r2SCAN+SOC gives a (11-20) slab of trigonal TiNb2Ru3 [P-3m1] (film 4.4 angstroms in thickness) (remark: doubtful: it includes the strain energy of another functional's geometry) a surface energy of 2.13 J/m2.
r²SCAN gives Al-site Sn (Sn_Al) (site 1 of 2) in rhombohedral TiPd4Al3 [R-3m] (1 out of 12) a substitution energy of 1.43 eV.
r²SCAN predicts that N-site C (C_N) in cubic W3Ni2N [P4132] (1 out of 4) has a density of states within about 0.4 eV of the Fermi level of 0.619 states/eV per atom.
Experimentally, ZrSSe (P-3m1) has a band gap of 1.46 eV (single crystal, n-type, approximate). r2SCANh predicts that hexagonal ZrSSe [P63mc] has a calculated widest gap near the Fermi level of 1.500 eV and a calculated gap between filled and empty levels of 1.500 eV.
GGA-PBEsol gives a (0001) slab of hexagonal Sc3Zr [P63/mmc] (film 5.1 angstroms in thickness) a calculated band gap of 0.00 eV.
HSE gives a neutral In vacancy (V_In) in monoclinic Ca5In2 [C2/c] (periodic cell with 28 atoms) a density of states within about 0.4 eV of the Fermi level of 0.441 states/eV per atom.
DFT-LDA predicts that HfTa2C2 [Immm] has a density of states within about 0.2 eV of the Fermi level of 0.302 states/eV per atom.
PET-OMat-S (machine-learned potential) predicts that a (11-20) slab of hexagonal Ba4PdCuZn2 [P-6m2] (film 11.2 angstroms in thickness) has a surface energy of 0.35 J/m2.
r2SCAN+D3(BJ)-ATM gives Cu-site P (P_Cu) (4-fold site) in paramelaconite (Cu4O3) (1 out of 16) (remark: doubtful: it includes the strain energy of another functional's geometry) a substitution energy of -0.77 eV.
GGA-PBEsol gives a neutral Al-on-U antisite (Al_U) in orthorhombic UAu2Al2 [Cmme] (periodic cell with 30 atoms) (remark: not the ground state) a density of states within about 0.4 eV of the Fermi level of 1.445 states/eV per atom, a spin polarisation near the Fermi level of 64.26 %, a net spin moment of the cell of 12.34 μB and a largest spin moment on one atom of 2.265 μB.
HSE gives LaAgMo2O8 [I-4] a formation energy of -2.23 eV/atom.
r2SCAN+rVV10 gives Se-site Sb (Sb_Se) (next to 3 Mn and 1 Ti) in triclinic Mn2TiSe4 [P1] (1 out of 20) (remark: doubtful: it includes the strain energy of another functional's geometry) a substitution energy of 1.83 eV.
rigid-ion Morse (force field) gives trigonal Mg4Zn3NiO8 [P3m1] (remark: doubtful: the cell and its end members may not have kept one structure) an energy of mixing from MgZnO2 and MgNiO2 in the P3m1 structure of 10.26 meV/atom.
TM predicts that Pd-site Li (Li_Pd) in cubic Ti6PdAu [Pm-3] (1 out of 4) has a density of states within about 0.4 eV of the Fermi level of 1.247 states/eV per atom.
HSE gives Ru-site Cr (Cr_Ru) in tetragonal Ru2Al3 [I4/mmm] (1 out of 10) a density of states within about 0.4 eV of the Fermi level of 0.196 states/eV per atom, a spin polarisation near the Fermi level of -8.02 %, a net spin moment of the cell of 3.517 μB and a largest spin moment on one atom of 3.401 μB.
HSE06+D3 predicts that triclinic ordered Al0.5In1.5Se5 [P1] has a mean distance from Al to its 4 nearest neighbours of 2.441 Å.
MACE-MPA-0 (machine-learned potential) gives tetragonal MgSc2Pd3 [P4/mmm] (remark: without LO-TO splitting) a highest zone-center phonon frequency of 268 cm-1.
PET-MAD-S 1.6 (machine-learned potential) gives the (110) surface of Nb5Te4 [I4/m] (7.3 Å film) a surface energy of 0.42 J/m2.
r2SCAN+rVV10 predicts that In-site Pb (Pb_In) in tetragonal InO (indium monoxide) [I4/mmm] (with 10% lead) (remark: doubtful: the moment doesn't fit the electron count, so bands are partly filled on this k-mesh) has a calculated widest gap near the Fermi level of 0.639 eV and a calculated gap between filled and empty levels of 0.000 eV.
TM predicts that rhombohedral TlSbO3 [R-3] has a calculated widest gap near the Fermi level of 2.621 eV and a calculated gap between filled and empty levels of 2.621 eV.
r²SCAN predicts that a (010) slab of orthorhombic Cu2SnS3 (dicopper tin trisulfide) [Fdd2] (film 11.4 angstroms in thickness) has a mean distance to the nearest neighbour of 2.291 Å, a distance between the film's outermost nuclei of 9.918 Å and a shortest distance between two atoms of 2.207 Å.
PET-OMat-S (machine-learned potential) predicts that Ga-site Zn (Zn_Ga) in a sheet of In3GaSe3S (1 out of 4) has a substitution energy of 0.27 eV.
MS-B86bl predicts that a (010) slab of orthorhombic Na4TlI5 [Immm] (film 9.9 angstroms in thickness) has an ionization energy of 5.60 eV.
v2-sregTM predicts that the (10-10) surface of Mg3La3IrPd2 [P-62m] (19.4 Å film) has a work function of 2.87 eV.
GGA-PBEsol predicts that Gd-site Hf (Hf_Gd) (site 2 of 2) in hexagonal gadolinium indate (1 out of 6) has a lattice constant a of 6.272 Å, a lattice constant c of 12.37 Å, a mean distance from the doped site to its 7 nearest neighbours of 2.189 Å and a change in volume per atom of -1.371 %.
vdW-DF-cx predicts that hexagonal LaRuIn [P-62m] (remark: doubtful: it includes the strain energy of another functional's geometry) has a formation energy of -0.31 eV/atom.
HSE gives Ag6ZnGa5 [C2/m] (remark: doubtful: it includes the strain energy of another functional's geometry) a formation energy of 0.00 eV/atom.
CAM-B3LYP gives Ga-site Zn (Zn_Ga) (next to 2 As and 2 Bi) in monoclinic Ga4As3Bi [C2] (1 out of 24) (remark: doubtful) a calculated widest gap near the Fermi level of 1.587 eV and a calculated gap between filled and empty levels of 1.587 eV.
r²SCAN predicts that rhombohedral Na2AgTlF6 [R3] (remark: doubtful) has a calculated widest gap near the Fermi level of 1.900 eV.
HSE predicts that a neutral O vacancy (V_O) in orthorhombic Lu5Sn3O [Fmmm] (periodic cell with 36 atoms) has a density of states within about 0.4 eV of the Fermi level of 0.468 states/eV per atom.
DFT-LDA gives a neutral Sb vacancy (V_Sb) (site 2 of 6) in orthorhombic InGaAl2Sb4 [Amm2] (relative to the pure elements, supercell of 32 atoms) (remark: doubtful: it includes the strain energy of another functional's geometry) a formation energy of 3.17 eV.
SevenNet-0 (machine-learned potential) gives orthorhombic Mg2Cd3Se2Te3 [Imm2] a formation energy of -0.72 eV/atom.